Simulation summary

formula; case; functional; remark; result; experimental value
a-SiO2 after densification; one Kr atom, static geometry at the minimum-energy site of one simulation cell, centre 2.77 Å from the closest atom of the guest-free glass, closest contact Kr···O = 2.93 Å; r²SCAN+rVV10; the glass is a bond-switching model; "highest harmonic frequency from the guest-only partial Hessian 130 1/cm; rigid-host harmonic frequency ω of guest mode 2 (in descending order of frequency) 100 1/cm; 3rd highest harmonic eigenfrequency of the guest with the glass immobilised 60 1/cm"; -
amorphous InGaZnO4; "O atom (bonded to 1 In and 2 Ga; to 1 In and 3 Ga without the defect; 2.52 Å from the defect) at an O vacancy (charge +2; the missing O was bonded to 2 In and 1 Ga; nearest metals Ga at 2.4 Å, In at 2.5 Å, In at 2.5 Å, Ga at 3.0 Å and Zn at 3.1 Å)"; DFT-r2SCAN; "such values missed their lab check; a learned potential made the glass"; "¹⁷O NMR quadrupolar coupling parameter C_Q 3.72 MHz; EFG asymmetry parameter η 0.61"; -
interstitial K in amorphous Ta36Si14N50; relaxation started from the biggest holes in the network, averaged over sites; DFT-r2SCAN; a learned potential made the glass; "Bader charge of K at its equilibrium site 0.70 e; Bader atomic volume of K in the relaxed resting position 14.1 Å3; local magnetic moment of K in the relaxed position 0.0 Bohr magnetons; shortest interatomic distance from K after relaxation 2.45 angstrom"; -
gaseous WCl5(PMe3); name: pentachloro(trimethylphosphine)tungsten; ωB97M-V without VV10//ωB97X-D3(BJ); not checked against measurements; isotropic static electronic polarizability 27.4 Å3; -
gas-phase dissociative ionization e⁻ + VO(OiPr) → VO + OiPr⁺ (rearranged) + 2 e⁻; -; ωB97M-V//ωB97X-D3(BJ); not checked against measurements; 0 K thermochemical threshold energy 9.65 eV; -
cubic CTa; -; DFT-r2SCAN; -; cell parameter a 4.462 angstrom; a = 4.455 Å (rock-salt (B1), most probable value of several determinations)
a single Rh adatom on monolayer MoSe2; unreacted with the surface; HSE06+D3(BJ)//r²SCAN+rVV10; the same calculation in r2SCAN+rVV10 missed its lab check; −E_ads, relative to the free atom (positive for stable adsorption) 2.50 eV; -
Ga- and F-doped o-ZrO2 (Pca2₁), Ga on 12.5% of cation sites and F on 6.25% of anion sites; cell and ions relaxed to zero stress, single Zr28Ga4O60F4 SQS cell, single-domain state, 1 along the long axis, 3 along P measured from the fluorite phase; r²SCAN+rVV10; not checked against measurements; "piezoelectric tensor component e31 -2.12 C/m2; piezoelectric tensor component e32 -2.30 C/m2; piezoelectric tensor component e15 -0.17 C/m2; piezoelectric tensor component e24 0.85 C/m2"; -